Simulation summary

Calculations on the formation of CrO2(SiH2Cl)Cl from CrO2Cl2 and SiH2 via gas-phase insertion with PBE0-D3(BJ)//ωB97X-D3(BJ) (remark: the same calculation in ωB97M-V missed its lab check on transition metals' reaction enthalpies; a species has a lower, rearranged form) yield a Δ_rH(298 K) of -287.7 kJ mol⁻¹. Calculations on the exchange reaction MoO2F2(g) + BH3(g) → MoH(O)2F(g) + BH2F(g) with ωB97M-V//ωB97X-D3(BJ) (remark: not checked against measurements) yield a Δ_rH(298 K) of -28.3 kJ mol⁻¹, a Δ_rG(100 °C, 1 bar) of -36.2 kJ mol⁻¹, a Δ_rG(200 °C, 1 bar) of -38.2 kJ mol⁻¹, a Δ_rG(300 °C, 1 bar) of -40.0 kJ mol⁻¹ and a Δ_rG(400 °C, 1 bar) of -41.8 kJ mol⁻¹. With ωB97M(2)//PBE0-D3(BJ), we obtain for the gas-phase reaction SbH2Et → SbH3 + C2H4 (remark: not checked against measurements) a ΔH_rxn at 298 K of 104.1 kJ mol⁻¹. With PBE0-D3(BJ)//ωB97X-D3(BJ), we obtain for the silylation channel of the gas-phase HfI4 + SiH4 reaction leading to Hf(SiH3)I3 + HI (remark: not checked against measurements) a Δ_rH(298 K) of 181.8 kJ mol⁻¹. With r²SCAN-D4//PBE0-D3(BJ), we obtain for the gas-phase reaction TeH(OMe) → Te + MeOH (remark: not checked against measurements; spin-orbit coupling is treated only roughly) a ΔH_rxn at 298 K of 47.3 kJ mol⁻¹. With ωB97M-V//PBE0-D3(BJ) in PySCF, we obtain for the gas-phase reaction WOI3 → WI3 + O (remark: not checked against measurements) a Δ_rH(298 K) of 653.7 kJ mol⁻¹. Calculations on the gas-phase reaction Zr(tBu)4 → ZrH(tBu)3 + Me2C=CH2 with ωB97M(2)//PBE0-D3(BJ) (remark: not checked against measurements) yield a ΔH_rxn at 298 K of 87.2 kJ mol⁻¹. Calculations on the gas-phase reaction Ga(NEtMe) → Ga(NHMe) + C2H4 with CCSD(T)//PBE0-D3(BJ) (remark: not checked against measurements) yield a ΔH_rxn at 298 K of 79.2 kJ mol⁻¹. With r²SCAN-D4//PBE0-D3(BJ), we obtain for the gas-phase reaction MoOF4 + H2 → Mo(O)HF3 + HF (remark: not checked against measurements) a ΔH_rxn at 298 K of 125.9 kJ mol⁻¹. With ωB97M(2)//PBE0-D3(BJ), we obtain for the gas-phase reaction Ta(OEt)5 + H2 → TaH(OEt)4 + EtOH (remark: not checked against measurements) a ΔH_rxn at 298 K of 125.9 kJ mol⁻¹. Calculations on the gas-phase reaction Al(CH3CH(CH2)CH3)2(CH3) → Al(CH3CH(CH2)CH3)2 + CH3 with optB88-vdW//PBE0-D3(BJ) (remark: not checked against measurements) yield a Δ_rH(298 K) of 326.7 kJ mol⁻¹. With CCSD(T)//ωB97X-D3(BJ), we obtain for the homogeneous gas-phase protolytic reaction between IrF6 and HI producing IrF5I and HF (remark: the same calculation in ωB97M-V missed its lab check on transition metals' reaction enthalpies; strong spin-orbit coupling is left out) a Δ_rH(298 K) of -75.7 kJ mol⁻¹.